Calculated properties

Task: estimate the r2SCAN result for ordered In0.5Ga0.5VAs2 (Amm2).
Answer: theoretical band gap 0.00 eV

Q: What does PBEsol give for CaZn2SO6 (R-3)?
A: The bulk modulus is 117 GPa.

Task: estimate the HSE06 result for BeHg2ZnTe4 (R3m) ((10-10) biaxial strain, ε = +1.2%).
Answer: volume 30.8 Å³/atom

Task: estimate the PBEsol result for Ti2Co2Cu (Immm).
Answer: density of states within about 0.2 eV of the Fermi level 1.042 states/eV per atom, shear modulus (Hill average) 43.60 GPa, Young's modulus (Hill average) 121.0 GPa, Poisson's ratio (Hill average) 0.388, longitudinal speed of sound in a polycrystal 5.777 km/s and transverse speed of sound in a polycrystal 2.471 km/s

Q: What does Stillinger-Weber (force field) give for ZnSe (R3m) ((0001) biaxial strain, ε = +2%)?
A: The lowest optical phonon at the zone centre (negative if imaginary) is 49.89 cm⁻¹.

Q: What does vdW-DF3-opt1 give for Y2CSe (R-3m)?
A: The density of states within about 0.4 eV of the Fermi level is 0.127 states/eV per atom.

Q: What does HSE06 give for FrK3F4 (Cmmm)?
A: The theoretical smallest direct gap is 7.150 eV.

Task: estimate the PET-MAD-S 1.6 (machine-learned potential) result for BaPtGa (P-6m2) (remark: without LO-TO splitting).
Answer: top optical phonon 189 cm-1

Task: estimate the PBEsol result for Al4NPAs2 (P-4m2).
Answer: hole mass (harmonic mean over directions) 0.290 m_e, shear modulus (Hill average) 47.28 GPa, Young's modulus (Hill average) 121.2 GPa, elastic constant C11 171.9 GPa and elastic constant C12 51.73 GPa

Q: What does r²SCAN+SOC give for TiW2RuN4 (P-3m1)?
A: The density of states within about 0.2 eV of the Fermi level is 0.614 states/eV per atom.

Q: What does rev-vdW-DF2 give for LiGaS2 (I-42d)?
A: The energy of formation is -1.15 eV/atom.

Task: estimate the HSE06 result for WTiSiGe3 (Amm2).
Answer: density of states within about 0.2 eV of the Fermi level 0.295 states/eV per atom

Q: What does LDA give for Sr2MnO3 (Immm)?
A: The net moment is 0.56 μB/atom.

Q: What does PBEsol give for Ru2Pt (P-62m) (using the Ru2Ni cell parameters)?
A: The density of states within about 0.2 eV of the Fermi level is 1.017 states/eV per atom, the Drude plasma energy (mean over directions) is 6.348 eV, the Drude plasma energy (along c) is 6.731 eV, the resistivity times mean free path, ρλ (mean over directions) is 5.659 10⁻¹⁶ Ω m², the resistivity times mean free path, ρλ (in the basal plane) is 6.716 10⁻¹⁶ Ω m² and the resistivity times mean free path, ρλ (along c) is 4.305 10⁻¹⁶ Ω m².

Q: What does r2SCAN give for TaW3 (Immm)?
A: The lowest optical phonon at the zone centre (negative if imaginary) is 150.2 cm⁻¹.

Task: estimate the WC result for TaRu5Si4 (P4/mmm).
Answer: density of states within about 0.2 eV of the Fermi level 0.376 states/eV per atom

Q: What does LDA give for ZrPd2Ga (P6_3/mmc)?
A: The density of states within about 0.2 eV of the Fermi level is 0.597 states/eV per atom.

Task: estimate the AM05 result for MgGa2Ge2 (I4/mmm).
Answer: theoretical band gap 0.00 eV

Q: What does PBEsol give for FeBe3 (P4/mmm) (under uniaxial strain of +1.6% in the [110] direction, other dimensions fixed) (remark: not the ground state)?
A: The mean distance to the nearest neighbour is 2.251 Å, the shortest distance from Fe to its first shell of neighbours is 2.251 Å and the longest distance from Fe to its first shell of neighbours is 2.287 Å.

Task: estimate the r2SCAN result for ordered YHf0.5Ti1.5Ir2 (C222) (-0.8% uniaxial strain parallel to [100]).
Answer: lowest optical phonon at the zone centre (negative if imaginary) 70.64 cm⁻¹

Task: estimate the r2SCAN result for ordered BaSn0.5Ge0.5O3 (P2_1).
Answer: volume 17.8 Å³/atom

Task: estimate the PBEsol result for Pb3Be2S5 (R-3m).
Answer: density of states within about 0.2 eV of the Fermi level 0.137 states/eV per atom

Task: estimate the PBEsol+DMFT result for NbSn2S2Se4 (P3m1).
Answer: largest lasting moment of a d shell in the paramagnet 0.359 μB, largest instantaneous moment of a d shell 1.728 μB and mass enhancement of the quasiparticles 1.258

Task: estimate the WC result for Mn2Ge (P6_3/mmc) ((0001) biaxial strain, ε = +0.5%).
Answer: density of states within about 0.2 eV of the Fermi level 0.932 states/eV per atom, spin polarisation near the Fermi level -28.92 % and largest spin moment on one atom 2.637 μB